Calculated properties

RPBE predicts that a (0 0 1)-oriented LiH surface (Fm-3m, #225) (16.1 Å slab) has a surface energy of 0.23 J/m2.

EAM (force field) predicts that a (1 0 0)-oriented TiMoAl4 surface (P2/m, #10) (18.3 Å slab) has a surface energy of 1.49 J/m2.

PET-OMat-S (machine-learned potential) gives the (11-20) surface of AgAl (P-6m2) (8.9 Å film) a surface energy of 0.84 J/m2.

MACE-MPA-0 (machine-learned potential) gives a (0 1 0)-oriented TaIrSi surface (Pnma, #62) (5.7 Å slab) a surface energy of 2.79 J/m2.

GGA-PBEsol gives the (11-20) surface of Al4P2AsSb (R3m) (10.0 Å film) a surface energy of 0.73 J/m2.

EAM (force field) predicts that a (1 1 1)-oriented L12 Pd3Au surface (4.5 Å slab) has a surface energy of 1.35 J/m2.

GGA-PBEsol predicts that a (10-10)-oriented MnNbC2 surface (P63/mmc, #194) (4.9 Å slab) (remark: doubtful) has a surface energy of 2.24 J/m2.

GGA-PBE gives a (1 1 1)-oriented K2PtCl6-type Rb2TiCl6 surface (11.8 Å slab) a surface energy of 0.06 J/m2.

r²SCAN gives a (0 1 0)-oriented ZrPtSi2 surface (Pmc21, #26) (6.9 Å slab) (remark: doubtful: it includes the strain energy of another functional's geometry) a surface energy of 2.42 J/m2.

GGA-PBE gives a (11-20)-oriented wurtzite GaP surface (P63mc, #186) (7.8 Å slab) a surface energy of 0.64 J/m2. In the lab, GaP (zinc-blende, F-43m) shows a surface energy of 1.9 J/m² ((110) face).

PBE+D4 gives the (11-20) surface of BaSrNF (R3m) (5.8 Å film) (remark: doubtful: it includes the strain energy of another functional's geometry) a surface energy of 0.91 J/m2.

GGA-PBEsol gives a (10-10)-oriented MnNbP2 surface (P-3m1, #164) (11.3 Å slab) a surface energy of 1.77 J/m2.